Os3ReTiZr2Hf in No. 99; linear response in PBEsol, with spin-orbit coupling; electron-phonon coupling λ, with spin-orbit coupling: 0.39
TiAl3-type Pt3Ta; linear response in PBEsol, with spin-orbit coupling; electron-phonon coupling λ, with spin-orbit coupling: 0.23